CsSb(SO4)F2 [Pna21]
functional: r²SCAN
mean Bader basin volume V_Bader of Cs: 34.5 Å³
mean Bader basin volume V_Bader of Sb: 19.8 Å³
mean Bader basin volume V_Bader of S: 3.6 Å³
mean Bader basin volume V_Bader of O: 16.6 Å³
mean Bader basin volume V_Bader of F: 15.7 Å³